DFT results

Q: What does HSE06 give for Nb-site Gd (Gd_{Nb}) in Cr3Si-type Nb3Pt (1 out of 24)?
A: The substitution energy is 1.10 eV.

Q: What does r²SCAN give for Al substituting for B (site 4 of 5) in In2B5N7 in Cm (1 in 15)?
A: The substitution energy is -0.84 eV.

Q: What does GGA-PBEsol give for Cl-site Se (Se_{Cl}) (next to 2 Mn) in tetragonal Cl4Fr2Mn in I4/mmm (1 out of 16) (remark: doubtful)?
A: The substitution energy is 2.45 eV.

Task: estimate the rMS-RPBEl result for O-site S (S_{O}) (2-fold site) in monoclinic Ge2InNaO6 in C2/c (1 out of 24) (remark: doubtful: it includes the strain energy of another functional's geometry).
Answer: substitution energy 2.73 eV